Simulation summary

According to HSE06, Fe on Mg's site in MgO (Fm-3m) has a distance between Fe and its nearest neighbor O in the -1 charge state of 2.22 Å and a Δr(Fe) from the lattice site, q = -1 of 0.00 Å.

According to r2SCAN+rVV10, dicobalt hexacarbonyl tert-butylacetylene adsorbed on amorphous SiO2 with 4.1 OH per nm² (associative (non-dissociative) adsorption at 0.69 nm⁻²) (remark: one small patch, and a learned potential made the glass; the surface is metastable, as it has a lower form) has a deformation energy of the substrate of 0.05 eV, a ΔE_def of the adsorbate of 0.09 eV, an interaction energy between the deformed adsorbate and the deformed surface of -1.17 eV and a non-local dispersion part of the adsorption energy of -0.85 eV.

According to LAK on r2SCAN geometries, an O atom (bonded to 2 In and 1 Ga; 3.34 Å from the defect) at an O vacancy holding one H (charge -1; as H on metal; the missing O was bonded to 3 In and 1 Ga; nearest metals Ga at 1.5 Å, Zn at 1.9 Å, Ga at 2.2 Å, Zn at 3.2 Å and Ga at 3.3 Å) in InGaZnO4 with an amorphous structure (remark: such values missed their lab check; a learned potential made the glass; metals trap two of the electrons, and in HSE06 such forms are almost never as stable as charge +1) has a ¹⁷O NMR quadrupolar coupling parameter C_Q of 4.95 MHz.

According to r2SCAN+rVV10, a surface Si atom (bonded to H and 2 Si, and to Cl of the adsorbate; 0.1 Å above the adsorbate-free surface's top heavy atom) beside reacted ClF3 (split into Cl (on Si) and 3 × F (on Si)) on H-terminated Si(100)-(2×1) (one H per dimer atom) (0.85 nm⁻² coverage) (remark: other products may be lower) has a Si–H bond length of 1.49 Å, a bond length d(Si-Si) of 2.35 Å and an interatomic distance of the Si-Cl bond (substrate to adsorbate) of 2.06 Å.

At the r2SCAN+rVV10 level, the initially bare monoclinic ZrO2 (-111) surface after exchanging 6.8 O nm⁻² for 2 F apiece (cell area 1.33 nm²) shows a number of severed backbonds in the slab cell of 0.0.

According to PBEsol ΔSCF on r2SCAN+rVV10 geometries, an O atom (in C8H10O2Ru; bonded to C, and to 2 Mo of the surface) of reacted tricarbonyl(2,3-dimethylbutadiene)ruthenium (split into C8H10O2Ru (on Mo) and CO (on Mo)) on adsorbate-free Mo (110) facet (0.89 nm⁻² coverage) (remark: not checked against measurements; other products may be lower) has a shift in oxygen 1s binding energy, after addition of the substrate's work function before adsorption, from that of oxygen bonded to carbon in Ru(dmbd)(CO)3 vapour of -3.02 eV.

According to a collision-limit estimate on ωB97M-V//PBE0-D3(BJ), the gas-phase reaction TiCl3(hmds) → TiCl3 + hmds (hmds: bis(trimethylsilyl)amido) (remark: not checked against measurements; unsure, as CCSD(T) disagrees) has an upper-limit estimate of log10(k_∞ / s⁻¹) at T = 200 °C of -17.1, an upper-limit estimate of log10(k_∞ / s⁻¹) at T = 300 °C of -10.5 and an upper-limit estimate of log10(k_∞ / s⁻¹) at T = 400 °C of -5.9.

At the RPBE on r2SCAN geometries level, beryllium on a ruthenium site at a coherent twin boundary (CTB) on (10-11) in Ru (P63/mmc, #194) (remark: not checked against measurements) shows a segregation energy E_seg at the fault-plane site with the smaller atomic volume, negative if segregation is favourable of -0.683 eV.